First-principles data

With GFN1-xTB (tight binding), we obtain for AlB3P4 (Imm2) an electronic density of states near the Fermi level (within about 0.2 eV) of 0.141 states/eV per atom. Calculations on the Li-In-Sn compound Li2InSn (#225) (at 8 GPa) with r2SCAN yield an electronic density of states near the Fermi level (within about 0.2 eV) of 0.217 states/eV per atom.